Simulation summary

We ran RPBE on diffusion of the interstitial O along the coincidence interface of RuAl(110) with Si-terminated 3C-SiC(111) (13:20 coincidence cell, rotation angle 16.1°, SiC strained by 0.8% and -1.3%) (remark: the same calculation in r2SCAN missed its lab check; an idealized interface) and found that its defect formation energy at the boundary minus that of the same defect in bulk RuAl is -2.50 eV.